At the MACE-MPA-0 (machine-learned potential) level, RhPdNi2Ge2 in P4mm shows an elastic tensor component C$_{44}$ of 46.17 GPa and a Poisson's ratio (Voigt–Reuss–Hill average) of 0.373. At the DFT-PBEsol level, AgFPbTe in P4/nmm, No. 129 shows a lowest zone-centre optic mode frequency (negative when imaginary) of 38.88 1/cm. According to r²SCAN+rVV10, NbSe$_{3}$Sn$_{2}$Te$_{3}$ in P3m1, No. 156 has a formation enthalpy of -0.4 eV/atom. At the hybrid DFT (HSE06) level, AsLuO$_{4}$ in P4/nbm, No. 125 shows a theoretical smallest valence-to-conduction band gap at the same k-point of 5.077 eV. At the DFT (r2SCAN) level, AlGa$_{5}$P$_{2}$Sb$_{4}$ in C2, No. 5 (biaxial ε$_{∥}$ = -2.4%, (001) plane) shows an average volume per atom of 25 Å3/atom. According to EAM (force field), CoNi$_{12}$Pt$_{3}$ in P4/mmm, No. 123 has a Voigt–Reuss–Hill shear modulus of 72.28 GPa, a VRH Young's modulus of 193.8 GPa, an elastic tensor component C$_{11}$ of 257.7 GPa, an elastic tensor component C$_{12}$ of 176.1 GPa, an elastic tensor component C$_{13}$ of 175.6 GPa and an elastic tensor component C$_{33}$ of 251.3 GPa. At the DFT-PBEsol level, FePbSn in Ima2, No. 46 shows a density of electronic states g(E) within roughly 0.2 eV on either side of the Fermi level of 0.706 states/eV per atom, a spin polarization near E$_{F}$ of -27.83 % and a maximum local spin moment of 1.914 Bohr magnetons. According to DFT-PBEsol, a sheet of In2Sb2STe5 (on the lattice of Bi2Sb2STe5) (remark: doubtful) has an electron work function of 5.0 eV. According to DFT-PBEsol, GaNb$_{2}$ in I4/mmm, No. 139 (cell parameters taken from Nb$_{2}$Sn) (remark: doubtful: differences from other cells or methods may come from unequal k-meshes, smearings or other settings) has an elastic tensor component C$_{44}$ of 40.73 GPa. At the DFT-PBEsol level, Hg$_{4}$Pb$_{4}$S$_{3}$Se$_{2}$Te$_{3}$ in Pm, No. 6 (remark: doubtful: the result may have an error that comes from the set-up or the analysis) shows a mean first-shell distance at the Hg site of 2.963 Å. According to DFT-PBEsol, CaGePt$_{2}$Zn in P4/nmm, No. 129 (remark: without LO-TO splitting) has a highest phonon wavenumber at q = 0 (without LO–TO splitting) of 261 1/cm. At the hybrid DFT (HSE06) level, CaGeIn$_{2}$O$_{6}$ in R$\bar{3}$, No. 148 shows an average volume per atom of 13 Å3/atom. According to hybrid DFT (HSE06), Hf$_{3}$NiRu$_{2}$ in I4/mmm, No. 139 (I4/mmm ordered phase, 56% dissimilar pairs) (remark: doubtful: it includes the strain energy of another functional's geometry) has a formation enthalpy of -0.8 eV/atom. At the r²SCAN+rVV10 level, HfO$_{8}$Zr$_{3}$ in P1, No. 1 (under biaxial strain of +1.5% in the (001) plane, other dimensions fixed) shows a hole effective mass (harmonic mean over directions) of 1.836 m₀. At the hybrid DFT (HSE06) level, NaLiZnTe2 in P3m1 (+3% biaxial strain in the (0001) plane) shows a (0001) out-of-plane strain of -2.006 %. At the vdW-DF3-opt1 level, Ga$_{3}$Ge$_{2}$PbSr$_{3}$Zn$_{6}$ in Fmm2, No. 42 (remark: doubtful: it includes the strain energy of another functional's geometry) shows a formation enthalpy of -0.4 eV/atom.